optB88-vdW gives Sb_Pt (site 1 of 2) in TiPt3Te8 in P-3m1 (1 in every 12 substituted) a DOS within ~0.4 eV of EF of 0.472 states/eV per atom.
PBEsol predicts that the (100) facet of SrCuZn3 in Cmcm (12.0 Å slab) has a vacuum work function of 3.62 eV.
SCAN predicts that neutral Sr_Mg (next to 8 Mg, 2 Sr and 2 Zn) in SrMg4Zn in Pmma (24 atoms per supercell, pure elements as reference) (remark: doubtful: it includes the strain energy of another functional's geometry) has an E_form of 0.71 eV.
HSE06 gives the (001) surface of Ca2Pd2Au3 in C2/m (12.8 Å film) a calculated Eg of 0.00 eV.
MS-B86bl gives ZrIn6 in Fm-3m a DOS within ~0.4 eV of EF of 0.530 states/eV per atom.
PET-OMat-S (machine-learned potential) gives the (100) surface of BeCdSe2 in Pna21 (6.7 Å film) a surface energy γ of 0.28 J/m^2.
HSE06 predicts that the (001) surface of Fe3Ni2 in Pmna (11.3 Å film) has a calculated Eg of 0.00 eV.
TASK gives the (110) facet of KTlSe3 in Cmc2_1 (6.0 Å slab) a CBM depth below vacuum of 2.01 eV.
r2SCAN gives CZGSe in Fmm2 (remark: doubtful: the gap is so narrow that the bands may be crossed or inverted) a calculated Eg of 0.09 eV. Experiment gives Cu2ZnGeSe4 (phase not stated) a band gap of 1.6 eV (direct).
MACE-MPA-0 (machine-learned potential) predicts that Rh3CoAl4 in P4/mmm has a V/N of 13.1 Å³ per atom.
PBEsol+U gives the (11-20) facet of AgCuF6 in R-3 (7.9 Å slab) (remark: doubtful: it includes the strain energy of another functional's geometry) a surface energy γ of 0.36 J/m^2.
HSE06 predicts that the (100) surface of Y5SiSe5 in C2/m (6.1 Å film) has a DOS within ~0.2 eV of EF of 0.196 states/eV per atom.